r2SCAN predicts that In-doped ZnTe (F-43m, 2.8×10²⁰ cm⁻³, 1.56% of Zn sites substituted) (periodic array of neutral dopants, at the undoped r2SCAN+rVV10 lattice, no spin-orbit coupling) (remark: not checked against measurements; a negative gap means that bands overlap; its carriers are neither clearly free nor bound) has a calculated Eg between filled and empty bands (doped supercell, sampled k-points) of -0.048 eV. TASK on r2SCAN geometries predicts that rutile GeO2 (P42/mnm) doped with Ta on 2.08% of the Ge sites (7.5×10²⁰ cm⁻³) (periodic array of neutral dopants, at the undoped r2SCAN lattice, no spin-orbit coupling) (remark: not checked against measurements; other states lie between the host-like edges) has a calculated Eg between filled and empty bands (doped supercell, sampled k-points) of 0.096 eV.